DFT results

formula  symmetry  theory  result
trigonal ScLi3F6  P-3c1  r2SCAN  hole eff. mass (ab plane) 28 mₑ; m_h* along c 7.4 mₑ
KNa2ScCl6  R3  r²SCAN+rVV10  hole eff. mass (ab plane) 23 mₑ; m_h* along c 17 mₑ
ScInO3  P63/mmc  r2SCAN  hole eff. mass (ab plane) 7.0 mₑ; m_h* along c 0.85 mₑ
monoclinic C4H2Cl2N4O2  C2/c  r²SCAN+rVV10  hole mass along the b-axis 2.1 mₑ; effective mass of holes at 12° to the a-axis 3.7 mₑ; hole effective mass m_h* at 12° from the (001) normal 8.4 mₑ
rhombohedral ErTb3K4S8  R-3m  r²SCAN+rVV10  hole eff. mass (ab plane) 0.61 mₑ; m_h* along c 3.6 mₑ
tetragonal RuScSbO6  P42nm  r2SCAN  hole eff. mass (ab plane) 18 mₑ; m_h* along c 7.4 mₑ
monoclinic CrYBr6  C2  r²SCAN+U+rVV10  m_h* at 2° from [101] 1.1 mₑ; hole mass along the b-axis 4.3 mₑ; effective mass of holes in the [10−1] direction 24 mₑ
orthorhombic Ag2BaSiO4  I222  r2SCAN  m*_h,a 0.77 mₑ; hole mass along the b-axis 1.2 mₑ; m_h* along c 1.6 mₑ
orthorhombic TcCuO4  Cmcm  r2SCAN  m_h* along c 0.92 mₑ; m*_h,a 1.9 mₑ; hole mass along the b-axis 7.2 mₑ
monoclinic MoInCa2O6  C2/m  r²SCAN+U  hole mass along the b-axis 5.1 mₑ; m_h* at 14° from [10−1] 17 mₑ
LaAc(BO3)2  C2/c  r2SCAN  effective mass of holes in the [101] direction 1.5 mₑ; hole mass along the b-axis 2.1 mₑ; m_h* at 15° from [10−1] 9.5 mₑ
BeBrF  P21/c  r²SCAN+rVV10  m_h* along c 1.6 mₑ; hole mass along the b-axis 3.4 mₑ